Simulation summary

r2SCAN-D4//ωB97X-D3(BJ) predicts that gaseous MoCl5(OH) (name: pentachloro(hydroxo)molybdenum) (remark: not checked against measurements) has a VIE of 10.26 eV, an adiabatic ionization energy (rearranged cation) of 9.45 eV, an EA (vertical) of 3.87 eV, an EA_adiab of 4.23 eV and an E(neutral) − E(anion) at the anion's equilibrium geometry of 4.25 eV. CCSD(T)//ωB97X-D3(BJ) gives gaseous Mo(O)H2 (name: dihydridooxomolybdenum) (remark: not checked against measurements) a VIE of 9.46 eV, an AIE of 8.23 eV and an EA (vertical) of 1.31 eV. ωB97M-V//ωB97X-D3(BJ) predicts that gaseous CF3Cl (name: chlorotrifluoromethane) has a VIE of 12.97 eV and an AIE of 12.26 eV. B2GP-PLYP-D3(BJ)//ωB97X-D3(BJ) predicts that gaseous Ta(NtBu)(OH)3 (name: (tert-butylimido)trihydroxotantalum) (remark: not checked against measurements) has a VIE of 9.14 eV and an AIE of 8.22 eV. ωB97M-V//ωB97X-D3(BJ) predicts that gaseous Ir(NMe2)3 (name: tris(dimethylamido)iridium) (remark: not checked against measurements) has a VIE of 6.74 eV, an AIE of 6.72 eV, an EA_adiab of 0.06 eV and an E(neutral) − E(anion) at the anion's equilibrium geometry of 1.04 eV. CCSD(T)//ωB97X-D3(BJ) predicts that gaseous OsO3F (name: fluorotrioxoosmium) (remark: not checked against measurements; a large triples correction) has a VIE of 9.73 eV. ωB97M-V//ωB97X-D3(BJ) predicts that gaseous Zr(NCO)(OMe)3 (name: (isocyanato)trimethoxozirconium) (remark: not checked against measurements) has a VIE of 10.09 eV, an AIE of 9.44 eV, an EA_adiab of 0.04 eV and an E(neutral) − E(anion) at the anion's equilibrium geometry of 1.43 eV. B2GP-PLYP-D3(BJ)//ωB97X-D3(BJ) gives gaseous Zr(OEt)2 (name: diethoxozirconium) (remark: not checked against measurements; a ground state's spin is unsure) a VIE of 5.76 eV, an AIE of 5.54 eV and an EA_adiab of 0.64 eV. PBE0-D3(BJ)//ωB97X-D3(BJ) predicts that gaseous GeHBr2 (name: dibromogermyl radical) (remark: not checked against measurements) has a VIE of 8.89 eV, an AIE of 7.96 eV, an EA (vertical) of 2.19 eV, an EA_adiab of 3.03 eV and an E(neutral) − E(anion) at the anion's equilibrium geometry of 3.54 eV. B2GP-PLYP-D3(BJ)//ωB97X-D3(BJ) gives gaseous InMe2(NH3) (name: amminedimethylindium) (remark: not checked against measurements) a VIE of 5.98 eV, an AIE of 4.99 eV, an EA (vertical) of 0.37 eV, an AEA (anion consists of loosely bound fragments) of 0.93 eV and a vertical detachment energy (VDE) of the anion as a loosely bound fragment complex of 1.67 eV. B2GP-PLYP-D3(BJ)//ωB97X-D3(BJ) predicts that gaseous ZnF(OH) (name: fluoro(hydroxo)zinc) (remark: not checked against measurements) has a VIE of 11.71 eV, an AIE of 11.40 eV, an EA (vertical) of 0.10 eV, an EA_adiab of 0.51 eV and an E(neutral) − E(anion) at the anion's equilibrium geometry of 1.89 eV. PBE0-D3(BJ)//ωB97X-D3(BJ) gives gaseous GaMe2(CF3) (name: dimethyl(trifluoromethyl)gallium) a VIE of 10.11 eV. PBE0-D3(BJ)//ωB97X-D3(BJ) gives gaseous Zr(OiPr)4 (name: tetraisopropoxozirconium) (remark: not checked against measurements) a VIE of 8.69 eV and an AIE of 8.41 eV. PBE0-D3(BJ)//ωB97X-D3(BJ) predicts that gaseous SnMe3(O2CH) (name: (formato)trimethyltin) (remark: not checked against measurements) has a VIE of 9.58 eV, an AIE of 8.48 eV, an electron affinity (adiabatic, anion rearranged) of 0.09 eV and a vertical electron detachment energy of the rearranged anion of 1.95 eV. r2SCAN-D4//ωB97X-D3(BJ) predicts that gaseous LiF (name: lithium fluoride) (remark: not checked against measurements) has a VIE of 11.47 eV, an AIE of 10.88 eV, an EA (vertical) of 0.37 eV and an E(neutral) − E(anion) at the anion's equilibrium geometry of 0.41 eV. r2SCAN-D4//ωB97X-D3(BJ) gives gaseous Sn(SiH3) (name: (silyl)tin) (remark: not checked against measurements) a VIE of 7.36 eV, an AIE of 7.28 eV, an EA (vertical) of 1.60 eV, an EA_adiab of 1.70 eV and an E(neutral) − E(anion) at the anion's equilibrium geometry of 1.75 eV. CCSD(T)//ωB97X-D3(BJ) gives gaseous ZnS (name: zinc monosulfide) (remark: not checked against measurements) a VIE of 8.73 eV, an AIE of 8.67 eV, an EA (vertical) of 2.23 eV and an E(neutral) − E(anion) at the anion's equilibrium geometry of 2.31 eV. B2GP-PLYP-D3(BJ)//ωB97X-D3(BJ) predicts that gaseous LaBr2(NH2) (name: amidodibromolanthanum) (remark: not checked against measurements) has a VIE of 9.59 eV, an AIE of 8.65 eV, an EA (vertical) of 0.98 eV, an EA_adiab of 1.08 eV and an E(neutral) − E(anion) at the anion's equilibrium geometry of 1.16 eV. ωB97M-V//ωB97X-D3(BJ) gives gaseous InMe2(dmp) (name: (3-dimethylaminopropyl)dimethylindium (DADI)) (remark: not checked against measurements) a VIE of 8.07 eV and an AIE of 7.05 eV. r2SCAN-D4//ωB97X-D3(BJ) gives gaseous COBr (name: bromooxocarbon) (remark: not checked against measurements) a VIE of 10.36 eV, an EA (vertical) of 2.05 eV, an AEA (anion consists of loosely bound fragments) of 3.16 eV and a vertical detachment energy (VDE) of the anion as a loosely bound fragment complex of 3.46 eV. CCSD(T)//ωB97X-D3(BJ) predicts that gaseous IrHF (name: fluorohydridoiridium) (remark: not checked against measurements; a ground state's spin is unsure) has a VIE of 9.53 eV, an AIE of 9.40 eV and an EA_adiab of 2.64 eV. r2SCAN-D4//ωB97X-D3(BJ) predicts that gaseous CS (name: carbon monosulfide) (remark: this method's mean absolute error is over its lab check's limit) has a VIE of 11.19 eV. ωB97M-V//ωB97X-D3(BJ) predicts that gaseous iPr-fmd (name: the neutral radical of the N,N'-diisopropylformamidinato ligand) (remark: not checked against measurements) has a VIE of 8.89 eV, an adiabatic ionization energy (rearranged cation) of 5.61 eV, an EA (vertical) of 1.81 eV and an E(neutral) − E(anion) at the anion's equilibrium geometry of 2.08 eV. r2SCAN-D4//ωB97X-D3(BJ) gives gaseous Mo(PhEt)2 (name: bis(ethylbenzene)molybdenum) (remark: not checked against measurements) a VIE of 5.12 eV and an AIE of 5.15 eV. CCSD(T)//ωB97X-D3(BJ) gives gaseous Si(NHSiMe3) (name: (trimethylsilylamido)silicon) (remark: not checked against measurements) a VIE of 6.46 eV and an AIE of 6.16 eV. CCSD(T)//ωB97X-D3(BJ) gives gaseous ZrF2(NMe2) (name: (dimethylamido)difluorozirconium) (remark: not checked against measurements) a VIE of 6.81 eV, an AIE of 6.69 eV, an EA (vertical) of 0.65 eV, an EA_adiab of 0.71 eV and an E(neutral) − E(anion) at the anion's equilibrium geometry of 0.73 eV. r2SCAN-D4//ωB97X-D3(BJ) gives gaseous MoCl3(OEt) (name: trichloro(ethoxo)molybdenum) (remark: not checked against measurements) a VIE of 7.99 eV, an AIE of 7.73 eV, an EA (vertical) of 1.14 eV, an EA_adiab of 2.14 eV and an E(neutral) − E(anion) at the anion's equilibrium geometry of 2.90 eV. CCSD(T)//ωB97X-D3(BJ) predicts that gaseous Bi(SH)3 (name: tris(sulfanyl)bismuth) (remark: not checked against measurements) has a VIE of 9.12 eV, an AIE of 8.59 eV, an EA (vertical) of 0.70 eV, an EA_adiab of 1.51 eV and an E(neutral) − E(anion) at the anion's equilibrium geometry of 2.82 eV. ωB97M-V//ωB97X-D3(BJ) gives gaseous Cd(OH)2 (name: dihydroxocadmium) (remark: not checked against measurements) a VIE of 10.75 eV, an AIE of 10.35 eV, an EA (vertical) of 0.04 eV, an EA_adiab of 0.66 eV and an E(neutral) − E(anion) at the anion's equilibrium geometry of 1.53 eV. ωB97M-V//ωB97X-D3(BJ) predicts that gaseous InPhCl2 (name: dichloro(phenyl)indium) (remark: not checked against measurements) has a VIE of 9.64 eV, an AIE of 9.28 eV, an EA (vertical) of 0.35 eV, an EA_adiab of 1.74 eV and an E(neutral) − E(anion) at the anion's equilibrium geometry of 2.79 eV. r2SCAN-D4//ωB97X-D3(BJ) gives gaseous InH2(NMe2) (name: (dimethylamido)dihydridoindium) (remark: not checked against measurements) a VIE of 7.70 eV, an AIE of 7.21 eV, an EA_adiab of 0.57 eV and an E(neutral) − E(anion) at the anion's equilibrium geometry of 1.19 eV. r2SCAN-D4//ωB97X-D3(BJ) gives gaseous Te(NCO)2 (name: bis(isocyanato)tellurium) (remark: not checked against measurements) a VIE of 8.59 eV, an AIE of 8.35 eV, an EA (vertical) of 0.85 eV, an EA_adiab of 2.67 eV and an E(neutral) − E(anion) at the anion's equilibrium geometry of 3.69 eV.